Computed values

| crystal | space group | theory | result |
|---|---|---|---|
| PtIn3 intermetallic | Cmcm | r2SCAN | plasma energy 5.22 eV; RMS Fermi velocity 9.67 ×10⁵ m/s; ρλ 18.0 ×10⁻¹⁶ Ω m²; lowest plasma frequency ωp 4.79 eV; highest plasma frequency ωp in any direction 5.89 eV; resistivity–mean free path product along the best axis 14.3 ×10⁻¹⁶ Ω m² |
| Nb2Mo4Zn3C3 | C2/c | r2SCAN | dNN(Mo–C) 2.07 Å; dNN(Nb–C) 2.19 Å; minimum Zn–Zn interatomic distance 2.64 Å |
| La2PdAg intermetallic | P2_1/m | r2SCAN | lightness (L*) 74; CIELAB a* (+ red, − green) 2; b* (CIELAB color) 5; C*ab 5 |
| Sc4MgGa3 intermetallic | R-3m | r2SCAN | 3d orbital population per Sc atom (occupied states) 1.9; Sc 3d-band center vs. EF (occupied states) -1.67 eV; 4s orbital population per Ga atom (occupied states) 1.3; Ga 4s-band center vs. EF (occupied states) -6.64 eV; 4p orbital population per Ga atom (occupied states) 2.7; Ga 4p-band center vs. EF (occupied states) -2.34 eV |
| Nb3V8Sb (niobium vanadium antimonide) | P3m1 | r2SCAN | 4d orbital population per Nb atom (occupied states) 4.4; Nb 4d-band center vs. EF (occupied states) -1.71 eV; 3d orbital population per V atom (occupied states) 4.0; V 3d-band center vs. EF (occupied states) -1.42 eV; 5s orbital population per Sb atom (occupied states) 1.5; Sb 5s-band center vs. EF (occupied states) -10.82 eV |
| FrLi2I3 (francium lithium iodide) | P-4m2 | r2SCAN shifted to the HSE06 gap + spin-orbit coupling | direct absorption onset at α = 1 μm⁻¹ 4.64 eV; calculated energy difference ΔE (absorption onset minus band gap) 0.05 eV; direct absorption onset at α = 10 μm⁻¹ 5.50 eV; direct optical absorption coefficient α at λ = 589 nm 0.00 per μm; maximum theoretical PV efficiency for a 0.5-micrometer-thick absorber (direct absorption only) 0.0 % |
| Y2OS2 | P21/c | r2SCAN | shear elastic modulus 46.5 GPa; elastic modulus (E) 120 GPa; Poisson ratio 0.29; ρ_calc 4.43 g cm⁻³; bulk modulus B 95.2 GPa; universal anisotropy index A^U 0.22 |
| Y2Zn3In | Fmmm | r2SCAN | average QTAIM atomic volume of Y 16.9 Å^3; average QTAIM atomic volume of Zn 21.8 Å^3; average QTAIM atomic volume of In 29.1 Å^3 |
| MnFe(PO4)2 | Pmc2_1 | r2SCAN+U shifted to the HSE06 gap | RI at 589 nm (along a) 1.96; index of refraction for b-polarized light (589 nm) 1.89; refractive index at 589 nm for light polarized along c 1.98 |
| HfPdCu4 | F-43m | r2SCAN | σ_abs/V for a small spherical nanoparticle in water at λ = 400–700 nm 15 μm²/μm³; σ_abs/V for a small spherical nanoparticle in water at λ = 700–1350 nm 8.2 μm²/μm³ |
| SrUP2S8 | P4_2/mbc | r2SCAN+rVV10 | calculated lowest direct bandgap 0.81 eV; calculated electronic band gap Eg with SOC included 0.65 eV |
| CsCdAsO4 | P21/m | r2SCAN | calculated energy band gap 3.31 eV |
| K4MnMo4O15 (potassium manganese molybdenum oxide) | P-3 | r2SCAN+U | conduction-band effective mass 47.00 mₑ |
| MnZn6Ga2 | C2/m | r2SCAN | N(EF) 0.26 per eV per atom |
| C15H14BrN | Cc | r2SCAN+rVV10 shifted to the HSE06 gap | direct absorption onset at α = 1 μm⁻¹ 3.44 eV; calculated energy difference ΔE (absorption onset minus band gap) 0.04 eV; direct absorption onset at α = 10 μm⁻¹ 3.47 eV; direct optical absorption coefficient α at λ = 589 nm 0.00 per μm; maximum theoretical PV efficiency for a 0.5-micrometer-thick absorber (direct absorption only) 1.2 % |
| Ga5Al3 intermetallic | C2/m | r2SCAN | calculated energy band gap 0.00 eV |